BaSr3Cu2As2O2 [Pm]
functional: SOGGA11
direction-averaged hole mass mh (harmonic mean): 0.315 m₀
mixing energy relative to Ba2CuAsO and Sr2CuAsO in the P21/m structure: 9.559 meV/atom

monoclinic Zr3S2Se4 [#12], two-dimensional (2D) nanosheet, 3 layers
functional: rVV10
direction-averaged hole mass mh (harmonic mean): 0.195 m₀